Calculated properties

## α-cristobalite SiO₂(101) with single silanols (one OH per surface Si) at 4.9 per nm², reaction O-SbCl2* + Te(SiMe3)2 → O-SbCl(Te(SiMe3))* + SiMe3Cl (ligand swap with a co-reactant; following O-H* + SbCl3 → O-SbCl2* + HCl; the grafted Sb is bonded to one O of the surface), in-plane supercell area 1.63 nm²
transition-state theory on ωB97M-V//r²SCAN+rVV10 results
remark: not checked against measurements
log10(k/s⁻¹) from the adsorbed state at 100 °C: -2.1
log10(k/s⁻¹) from the adsorbed state at 200 °C: 0.8
log10(k/s⁻¹) from the adsorbed state at 300 °C: 2.6
log10(k/s⁻¹) from the adsorbed state at 400 °C: 4.0